Computed values

compound & symmetry & system & method & calculated band gap [eV] & experiment \\
\hline
Zn2SeS & P-4m2 & 2 + 2 superlattice & DFT-HSE06 & 2.68 & - \\
Pb$_3$SnSe$_2$Te$_2$ & Cm & - & TM & 0.56 & - \\
CdZn$_5$Se$_3$S$_3$ & R3 & 2 + 2 superlattice & GLLB-SC & 2.33 & - \\
BaSrTi$_2$O$_6$ & Pmm2 & 2 + 2 superlattice & DFT-PBEsol & 1.94 & Ba0.5Sr0.5TiO3 (alloy, Pm-3m): optical gap 3.05 eV (film, spin-coated at 5500 rpm on Si(100), annealed 850 C, reflectance Tauc plot) \\
CoNi & P4/nmm & - & DFT (LDA) & 0.00 & - \\
MgZnS2 & P3m1 & 3 + 3 superlattice & DFT-HSE06 & 3.60 & - \\
AlGaSe$_3$ & Pmm2 & 1 + 1 superlattice & DFT-r2SCAN & 1.39 & - \\
Pb2Bi2S5 & - & sheet, two layers, turned 180°, S over a deeper S & TASK & 1.69 & - \\
NpGa$_2$ & P6/mmm & - & HSE12s & 0.00 & - \\
Cu3AsSe4 & P-43m & - & DFT-PBEsol & 0.00 & Cu3AsSe4 (I-42m): band gap 0.88 eV (298 K) \\
L12 Pd3Sn & Pm-3m & - & DFT-HSE06 & 0.00 & - \\
HfZrN & P2/m & - & DFT (LDA) & 0.00 & - \\
Li$_2$Nb$_2$FeRuPb$_2$ & P$\bar{4}$m2 & 2 + 2 superlattice & DFT-r2SCAN & 0.79 & - \\
MgZnSi & P42/mmc & 1 + 1 superlattice & LDA (VWN) & 0.00 & - \\
Cu$_3$KCsRbP$_2$ & R3m & m/n superlattice, m = 1, n = 1 & DFT-HSE06 & 2.10 & - \\
Ba$_2$LiCuAs$_2$ & Amm2 & 2 + 2 superlattice & DFT-HSE06 & 0.79 & - \\
KNaCu$_2$TeSe & P$\bar{3}$m1 & 2 + 2 superlattice & DFT-HSE06 & 0.88 & - \\
Ga$_2$Al$_2$P$_3$Sb & P3m1 & - & DFT-HSE06 & 0.52 & - \\
Mg$_2$LiY & P4/mmm & 2 + 2 superlattice & DFT-HSE06 & 0.00 & - \\
La$_2$CoPdGe$_4$Si$_2$ & P4mm & 2 + 2 superlattice & DFT-HSE06 & 0.00 & - \\
Ir$_2$PtNi & I$\bar{4}$m2 & - & DFT-HSE06 & 0.00 & - \\
Zr$_4$C$_3$S & Cmmm & - & revTPSS & 0.00 & - \\
Re2S2TeSe & P-4m2 & 2 + 2 superlattice & DFT-HSE06 & 0.65 & - \\
Rh$_2$BiSbS$_2$ & P2$_1$ & 4 + 4 superlattice & DFT-HSE06 & 1.17 & - \\
Zr4SiGe & P4/nbm & 1 + 1 superlattice & DFT-HSE06 & 0.00 & - \\
BaNiSn & C2/m & - & PBEsol+DMFT & 0.00 & - \\
anatase-type ZrO$_2$ & I4$_1$/amd & - & GLLB-SC & 7.13 & ZrO2 (phase not stated): band gap 5.83 eV \\
CsKAu2Cl8 & C2 & 1 + 1 superlattice & DFT-HSE06 & 3.37 & - \\
Ti3Mn3O & P-31m & 2 + 2 superlattice & PBEsol+DMFT & 0.00 & - \\
TaNbS & P2$_1$/m & 2 + 2 superlattice & HSE06+D3(BJ) & 0.00 & - \\
Co$_2$V$_2$Se$_3$S$_3$ & Pm & 1 + 1 superlattice & DFT-r2SCAN & 0.00 & - \\
La$_2$AlFeO$_6$ & Fm$\bar{3}$m & 1 + 1 superlattice & DFT-PBEsol & 0.00 & - \\